HSE06-D3(BJ)//r2SCAN+rVV10 run on adsorbate-free Si(001)-(2×1), neutral Al atom on Si's site, lateral cell area of 2.36 nm² (remark: r2SCAN+rVV10 missed its lab check; its electronic state is in doubt; may include the trapping of the dopant's carrier) finished: segregation energy from the ninth atomic layer to the top atomic layer (negative if favourable) = -1.46 eV, segregation energy from the ninth atomic layer to the second atomic layer (negative if favourable) = -0.89 eV, segregation energy from the ninth atomic layer to the third atomic layer (between the dimer rows) (negative if favourable) = -0.68 eV, segregation energy from the ninth atomic layer to the fourth atomic layer (between the dimer rows) (negative if favourable) = -0.49 eV, segregation energy from the ninth atomic layer to the sixth atomic layer (negative if favourable) = -0.22 eV
r2SCAN + T-matrix and Boltzmann transport run on 4H-SiC (space group P63mc), Mg on C's site, 4H polytype, quasi-cubic (k) C site, charge +2, 2 unpaired electrons, Mg relaxed off the site, no free-carrier scattering, 1e20 defects/cm³, averaged over directions (remark: this method missed its lab check on dopants that give free carriers; the defect's scattering is probably a little low; leaves out scattering by the defect's spin or reorientation; may not be converged in the phonon mesh) finished: lattice thermal conductivity at 300 K (free paths limited by boundaries to 20 nm) = 21.6 W/(m K), lattice thermal conductivity at 300 K (free paths limited by boundaries to 100 nm) = 42.4 W/(m K), lattice thermal conductivity at 300 K (free paths limited by boundaries to 1000 nm) = 72.5 W/(m K)
HSE06 on r2SCAN geometries run on amorphous InZnO_x (In/Zn = 2/1), O atom (bonded to 3 In and 1 Zn; 3.80 Å from the defect) at interstitial H (charge -1; as H on metal; nearest metals In at 1.8 Å, In at 2.1 Å, In at 2.7 Å, Zn at 3.1 Å and Zn at 3.4 Å) (remark: such values missed their lab check; a learned potential made the glass; usually not the lowest form at this charge) finished: quadrupole coupling C_Q of ¹⁷O = -4.09 MHz
rev-vdW-DF2//r2SCAN+rVV10 run on amorphous Si3N4 with 4.3 NH2 and 4.3 NH per nm², reaction [CH3O3S]* + Ru(tmm)(CO)3 → [CH3O3S]Ru(tmm)(CO)2* + CO (Ru(tmm)(CO)3 = tricarbonyl(trimethylenemethane)ruthenium) at a full inhibitor layer of methanesulfonic acid (bound by MeSO3H + NH2* → CH3SO3* + NH3; 3.4 per nm²), 1.16 nm² cell (remark: not checked against measurements; its edge-sharing tetrahedra may be unusually reactive; one patch of a glass that a learned potential made; the slab has a lower form) finished: reaction energy (from the separated reactants to the adsorbed products) = 1.06 eV, reaction energy (from the separated reactants to the separated products) = 1.19 eV
hybrid DFT (HSE06) run on MgO (space group Fm-3m, No. 225), migration of the nitrogen interstitial, path: the lowest for long-range travel, charge +1 (remark: the supercell may bias an open shell's anisotropy; not checked against measurements) finished: slope of the migration barrier with tensile biaxial strain in the (001) plane (minimum over orientations) = -92 meV/%, slope of the migration barrier with tensile biaxial strain in the (001) plane (maximum over orientations) = 53 meV/%, slope of the migration barrier with tensile strain under uniaxial stress along [110] (minimum over orientations) = -107 meV/%, slope of the migration barrier with tensile strain under uniaxial stress along [110] (maximum over orientations) = 25 meV/%
hybrid DFT (HSE06) run on one N atom replacing one O atom in a-InGaZnO4 cooled at a rate of 270 K ps⁻¹, O site, d(O–Ga) = 1.83, 1.99 Å and d(O–In) = 2.21, 2.45 Å in the pristine structure (remark: a learned potential made the glass; not checked against measurements, and a related check on crystals missed; the RPA puts such levels lower in energy; one site in one model; may include the glass's own relaxation) finished: transition level below conduction band (+1/-1) = 1.07 eV
PBEsol + Boltzmann transport run on (110) facet of body-centred cubic W with 7.9 H atoms per 100 Å² placed on it at random and then annealed, 2 structures sampled and averaged, surface repeat unit of 114 Å² (remark: the same calculation in r2SCAN missed its lab check) finished: diffuseness 1 - p of electron scattering (share of drift momentum lost, 0 if specular) = 0.260, added resistivity times thickness per surface of a thick film (averaged over current directions) = 3.49 μΩ cm nm, added resistivity times thickness per surface of a thick film (current along [001]) = 3.15 μΩ cm nm, added resistivity times thickness per surface of a thick film (current along [1-10]) = 3.83 μΩ cm nm
harmonic transition-state theory on rev-vdW-DF2 run on C2H4(ads) → CH2CH(ads) + H(ads) on Ir(111) at a C precoverage of 3.9 nm⁻², lateral cell area: 1.03 nm² (remark: this method missed its lab check on clean surfaces' barriers; the search may have missed a lower arrangement of the layer) finished: log10 of the forward rate constant in s⁻¹ (200 °C) = 9.2, log10 of the forward rate constant in s⁻¹ (300 °C) = 9.9, log10 of the forward rate constant in s⁻¹ (400 °C) = 10.3
DFT (r2SCAN) run on C in place of Si at the WSi2(110) (tetragonal) / TiN(111) (Ti-terminated) coincidence interface, interfacial solute density of one atom per 0.71 nm², 4:9 surface cells in coincidence at 0.2°, TiN side strained by 1.2% and 0.4% (remark: not checked against measurements; an idealized interface, with no sites tried inside the TiN; the solute relaxes over 1 Å off that site) finished: segregation energy from a substitutional site in bulk WSi2 (negative if bound) (most stable site) = -2.11 eV
r2SCAN ΔSCF run on amorphous In-Zn oxide (In:Zn = 1:3), O atom (neighbours Zn at 1.94 Å (which has 4 O), Zn at 2.02 Å (5 O), Zn at 2.03 Å (4 O), Zn at 2.07 Å (4 O)), defect-free, quenched sample 2 (remark: not checked against measurements; a learned potential made the glass) finished: core-level O 1s binding-energy shift (relative to its element's mean in the defect-free film) = 0.38 eV
r2SCAN+rVV10 run on α-cristobalite SiO2(101) with 4.9 Si-CH3 per nm², surface Si atom (bonded to 3 O, and to F of the adsorbate; 2.3 Å below the adsorbate-free surface's top heavy atom) beside reacted F2 (split into CH3F (with CH3 from the slab, with no bond to the surface) and F (on Si)), coverage 0.61 per nm² (remark: other products may be lower) finished: shortest bond length Si-O = 1.60 Å, longest bond length Si-O = 1.61 Å, bond length Si-F (to the adsorbate) = 1.59 Å
DFT (r2SCAN) run on non-crystalline In–Ga–Zn oxide with [In]:[Ga]:[Zn] = 2:2:1, In atom (bonded to 6 O at 2.07 to 2.53 Å), defect-free, melt-quenched sample 5 (remark: such values missed their lab check, which had only other elements; a learned potential made the glass) finished: quadrupole coupling C_Q of ¹¹⁵In = -111 MHz, field-gradient asymmetry η = 0.85
r2SCAN+rVV10 run on cluster of 3 Rh atoms on the bare GaN(10-10) surface, no reaction with the surface (remark: this method missed its lab check; the heaped form may be barely stable, or a saddle) finished: energy of the heaped or upright form less the flat-lying form = 1.28 eV
r2SCAN+rVV10 run on fluorinated silicate glass (SiOF) containing 7 at.% F (Si36F8O68 cell), reaction Si-O + HCl → Si-Cl + H-O of one molecule with one Si-O bond, site selected as typical, Si–O distance 1.6 Å, first shell of 3 O and 1 F for the attacked Si and 2 Si for the leaving O, Si–O–Si = 136° (remark: the glass is a bond-switching model) finished: calculated gap of the cell at Γ (before the molecule comes) = 6.42 eV, calculated gap of the cell at Γ (with the molecule beside it, before it reacts) = 6.33 eV, calculated gap of the cell at Γ (in the product) = 6.14 eV
r2SCAN ΔSCF run on m-HfO2, O_i center, charge -2, atom: Hf with 8 O at 2.05 to 2.36 Å, 2.1 Å from the defect (remark: such values missed their lab check, which had only other elements; the frozen core may make Hf's shifts 10 to 20% too large) finished: core-level Hf 4f binding-energy shift (relative to the perfect crystal) = -0.64 eV, initial-state part of the Hf 4f shift (relative to the perfect crystal) = -0.57 eV, final-state (screening) part of the Hf 4f shift (relative to the perfect crystal) = -0.07 eV
rev-vdW-DF2 run on the reaction C2H4* → CH2CH* + H* on Mo(110) precovered with 8.0 O per nm², 1.12 nm² cell (remark: the layer rearranges into a higher form than its reference, and a lower one may exist) finished: C-H distance in the transition state (breaking bond) = 1.66 Å, magnitude of the transition state's imaginary frequency (rigid slab) = 939 cm-1, net Bader charge on the adsorbate in the transition state = -0.84 e, zero-point correction to the forward barrier = -0.16 eV